Crystal; Space group; Case; Functional; DOS near EF (about ±0.4 eV) [states/eV per atom]
ZrZn3; P63/mmc; -; optB88-vdW; 0.402
Hf1 Ni1 P1; P-6m2, No. 187; Fe_Ni center, 1 in 12; MS1; 0.458
CaPd6Cu6; C2/m; -; BEEF-vdW; 0.348
A15 Mo3Ge; -; Ta_Mo center, 1 in 24; LDA; 0.502